PBEsol+DMFT run on body-centered cubic V finished: maximum long-time d-shell magnetic moment in the paramagnetic phase = 0.340 μB, largest unscreened (instantaneous) d-shell local moment = 1.932 μB, quasiparticle mass enhancement = 1.359
PBEsol+DMFT run on Ru2Ir (I4/mmm) finished: maximum long-time d-shell magnetic moment in the paramagnetic phase = 0.129 μB, largest unscreened (instantaneous) d-shell local moment = 1.585 μB, quasiparticle mass enhancement = 1.145
PBEsol+DMFT run on NiVNaAs2 (I-4m2) finished: maximum long-time d-shell magnetic moment in the paramagnetic phase = 0.331 μB, largest unscreened (instantaneous) d-shell local moment = 1.925 μB, quasiparticle mass enhancement = 1.368
PBEsol+DMFT run on MnCo (Pmma), at 8 GPa finished: maximum long-time d-shell magnetic moment in the paramagnetic phase = 0.366 μB, largest unscreened (instantaneous) d-shell local moment = 2.061 μB, quasiparticle mass enhancement = 1.507
PBEsol+DMFT run on TiAuAl (P-6m2) finished: maximum long-time d-shell magnetic moment in the paramagnetic phase = 0.369 μB, largest unscreened (instantaneous) d-shell local moment = 1.694 μB, quasiparticle mass enhancement = 1.328
PBEsol+DMFT run on Fe3Al (Fm-3m), +2.4% biaxial strain in the (111) plane finished: maximum long-time d-shell magnetic moment in the paramagnetic phase = 2.336 μB, largest unscreened (instantaneous) d-shell local moment = 2.626 μB
PBEsol+DMFT run on NiZrO3 (R-3), +1% biaxial strain in the (10-10) plane finished: maximum long-time d-shell magnetic moment in the paramagnetic phase = 1.886 μB, largest unscreened (instantaneous) d-shell local moment = 1.919 μB
PBEsol+DMFT run on FeCrSe2 (P-4m2) (remark: not the ground state) finished: maximum long-time d-shell magnetic moment in the paramagnetic phase = 1.845 μB, largest unscreened (instantaneous) d-shell local moment = 2.687 μB, quasiparticle mass enhancement = 4.279
PBEsol+DMFT run on TaHfVC3 (Imm2) finished: maximum long-time d-shell magnetic moment in the paramagnetic phase = 0.253 μB, largest unscreened (instantaneous) d-shell local moment = 1.776 μB, quasiparticle mass enhancement = 1.199
PBEsol+DMFT run on CrTiNa2S4 (P2/m) finished: maximum long-time d-shell magnetic moment in the paramagnetic phase = 3.269 μB, largest unscreened (instantaneous) d-shell local moment = 3.473 μB
PBEsol+DMFT run on PtMnS4 (P-1) finished: maximum long-time d-shell magnetic moment in the paramagnetic phase = 3.318 μB, largest unscreened (instantaneous) d-shell local moment = 3.534 μB
PBEsol+DMFT run on perovskite-type Rh3SmB finished: maximum long-time d-shell magnetic moment in the paramagnetic phase = 0.111 μB, largest unscreened (instantaneous) d-shell local moment = 1.222 μB, quasiparticle mass enhancement = 1.192
PBEsol+DMFT run on NbSb4 (C2/c) finished: maximum long-time d-shell magnetic moment in the paramagnetic phase = 0.272 μB, largest unscreened (instantaneous) d-shell local moment = 1.814 μB, quasiparticle mass enhancement = 1.168
PBEsol+DMFT run on NiMn2Cr (P4/mmm), +1.5% uniaxial strain along [100], other dimensions held finished: maximum long-time d-shell magnetic moment in the paramagnetic phase = 3.493 μB, largest unscreened (instantaneous) d-shell local moment = 3.664 μB
PBEsol+DMFT run on WTi2 (I4/mmm) finished: maximum long-time d-shell magnetic moment in the paramagnetic phase = 0.205 μB, largest unscreened (instantaneous) d-shell local moment = 1.630 μB, quasiparticle mass enhancement = 1.157
PBEsol+DMFT run on MnFeAgAl3 (I4/mmm) finished: maximum long-time d-shell magnetic moment in the paramagnetic phase = 1.937 μB, largest unscreened (instantaneous) d-shell local moment = 2.501 μB, quasiparticle mass enhancement = 3.613
PBEsol+DMFT run on NiYP2 (I-4m2) finished: maximum long-time d-shell magnetic moment in the paramagnetic phase = 0.030 μB, largest unscreened (instantaneous) d-shell local moment = 0.983 μB, quasiparticle mass enhancement = 1.072
PBEsol+DMFT run on CuF3 (R-3c) finished: maximum long-time d-shell magnetic moment in the paramagnetic phase = 1.782 μB, largest unscreened (instantaneous) d-shell local moment = 1.833 μB
PBEsol+DMFT run on Zn2Ir4NbHf (P4/mmm) finished: maximum long-time d-shell magnetic moment in the paramagnetic phase = 0.035 μB, largest unscreened (instantaneous) d-shell local moment = 1.662 μB, quasiparticle mass enhancement = 1.012
PBEsol+DMFT run on V2Ba2Se2OF2 (I4/mmm), +0.75% uniaxial strain along [100] (remark: not the ground state) finished: maximum long-time d-shell magnetic moment in the paramagnetic phase = 2.913 μB, largest unscreened (instantaneous) d-shell local moment = 3.015 μB
PBEsol+DMFT run on ZnFeRuTa (Imm2) finished: maximum long-time d-shell magnetic moment in the paramagnetic phase = 0.634 μB, largest unscreened (instantaneous) d-shell local moment = 1.808 μB, quasiparticle mass enhancement = 1.506
PBEsol+DMFT run on CoK2F2Br2 (C2/m), +2% biaxial strain in the (001) plane finished: maximum long-time d-shell magnetic moment in the paramagnetic phase = 2.954 μB, largest unscreened (instantaneous) d-shell local moment = 2.967 μB
PBEsol+DMFT run on Sc2RuCo3 (R-3m) finished: maximum long-time d-shell magnetic moment in the paramagnetic phase = 0.399 μB, largest unscreened (instantaneous) d-shell local moment = 1.519 μB, quasiparticle mass enhancement = 1.569
PBEsol+DMFT run on RhGaS (Pmn21) finished: maximum long-time d-shell magnetic moment in the paramagnetic phase = 0.000 μB, largest unscreened (instantaneous) d-shell local moment = 1.217 μB